Computed values

Task: estimate the r²SCAN ΔSCF on r²SCAN+rVV10 geometries result for a surface Ni atom (bonded to 6 Al and 4 Ni, and to Sn of the adsorbate; 0.2 Å below the adsorbate-free surface's top heavy atom) beside reacted SnCl4 (split into Cl3Sn (on Al and Ni) and Cl (on Al and Ni)) on clean NiAl(110) surface (θ = 1.08 nm⁻²) (remark: its lab check passed, but had no case like this; other products may be lower).
Answer: core-level Ni 2p3/2 binding energy (from the Fermi level, calibrated to one measured line) 853.09 eV, core-level Ni 2p3/2 binding-energy shift (relative to the substrate's own line) 0.22 eV, initial-state part of the Ni 2p3/2 shift (relative to the substrate's own line) 0.16 eV and final-state (screening) part of the Ni 2p3/2 shift (relative to the substrate's own line) 0.06 eV

Q: What does RPBE ΔSCF on r²SCAN+rVV10 geometries give for a surface Ni atom (bonded to 4 Si, and to 2 C of the adsorbate; 0.2 Å above the adsorbate-free surface's top heavy atom) beside reacted MgCp2 (split into C5H5Mg (on Ni) and C5H5 (on Ni and Si)) on clean (010) face of orthorhombic NiSi (Pnma, shortest axis b) (θ = 0.89 nm⁻²) (remark: its lab check passed, but had no case like this; the thin slab distorts; the surface is metastable, as it has a lower form; its calibration, in a metal, may not carry over; other products may be lower)?
A: The core-level Ni 2p3/2 binding energy (from the Fermi level, calibrated to one measured line) is 853.07 eV.